Simulation summary

Cd₂Pb₂S₃Se (R-3m, No. 166); PET-OMAD-S (machine-learned potential); bulk modulus 63 GPa
Al₂In₂N₃As (R3m, No. 160); MS0; D(E) averaged from about 0.2 eV below to about 0.2 eV above E_F 0.159 states/eV per atom